Simulation summary

MgY3O (Pmmm)
functional: DFT-PBEsol
density of states within about 0.2 eV of the Fermi level: 0.779 states/eV per atom
shear modulus (Hill average): 37.25 GPa
Young's modulus (Hill average): 93.18 GPa
Drude plasma energy (mean over directions): 3.559 eV
resistivity times mean free path, ρλ (mean over directions): 15.47 10⁻¹⁶ Ω m²
Poisson's ratio (Hill average): 0.251

Ti2V3Mn (R-3m)
functional: r2SCAN+rVV10
density of states within about 0.2 eV of the Fermi level: 1.183 states/eV per atom